Sr2Ti6O11N2 [Cm] / r2SCAN meta-GGA / formation energy: -3.08 eV per atom
Fe3AsN [I4/mcm] / r2SCAN meta-GGA / formation energy: 0.00 eV per atom
WPd7Pt4 [P-1] / r2SCAN meta-GGA / formation energy: -0.11 eV per atom
C16H20CoMo6N6O22 [P-1] / r²SCAN+rVV10 / formation energy: -0.88 eV per atom
Cs2SrV2O7 [C2/c] / r2SCAN meta-GGA / formation energy: -2.74 eV per atom
La2MnPd3As4 [P-4m2] / r2SCAN meta-GGA / formation energy: -0.98 eV per atom
Zr2RhZn [P4/mmm] / r2SCAN meta-GGA / formation energy: -0.52 eV per atom
CeIrSi3 [I4mm] / r2SCAN meta-GGA / formation energy: -0.89 eV per atom